Computed values

crystal & space group & system & theory & remark & formation energy [eV] \\
\hline
Y$_2$ScAlN$_4$ & No. 160 & neutral point defect V$_{Sc}$, relative to the pure elements, supercell of 32 atoms & SevenNet-0 (machine-learned potential) & - & 8.1 \\
Mo$_7$W & No. 229 & neutral point defect V$_{Mo}$ (next to 8 Mo), Mo-rich limit, 32-atom supercell & rSCAN & doubtful: it includes the strain energy of another functional's geometry & 2.8 \\
YPtCu$_4$ & No. 216 & neutral point defect V$_{Y}$, relative to the pure elements, supercell of 24 atoms & LDA & - & 4.4 \\
wurtzite CdSe & No. 186 & neutral point defect O$_{i}$, Se-rich limit, 36-atom supercell & PBEsol & - & 0.1 \\
YN & P63/mmc & neutral Y vacancy, 48-atom cell, N-rich & LDA & doubtful: it includes the strain energy of another functional's geometry & 5.3 \\
Ge$_2$SiC$_3$ & No. 8 & neutral point defect V$_{C}$ (site 1 of 3), relative to the pure elements, supercell of 36 atoms & PBE & - & 1.8 \\
Mo$_2$S$_3$Se & No. 31 & neutral point defect S$_{Se}$, relative to the pure elements, supercell of 24 atoms & PBE+D3(BJ) & - & -0.5 \\
Ge5Si & Imm2 & neutral Si-on-Ge antisite (next to 2 Ge and 2 Si), under -0.75% of biaxial strain in the (001) plane, 54-atom cell, Ge-rich & PBEsol & doubtful & 0.0 \\
Al$_3$BN$_4$ & No. 36 & neutral point defect Cu$_{i}$, relative to the pure elements, supercell of 32 atoms & r2SCAN+D3(BJ) & doubtful: it includes the strain energy of another functional's geometry & 6.5 \\
diamond cubic Sn & - & neutral point defect F$_{i}$, relative to the pure elements, supercell of 32 atoms & r2SCAN+D3(BJ)-ATM & doubtful & -2.7 \\
willemite-II Si$_3$N$_4$ & No. 220 & neutral point defect V$_{N}$, Si-rich limit, 28-atom supercell & RPBE & doubtful: it includes the strain energy of another functional's geometry & 3.4 \\
TaNbAsP & No. 44 & neutral point defect V$_{P}$, relative to the pure elements, supercell of 36 atoms & r2SCAN & - & 4.7 \\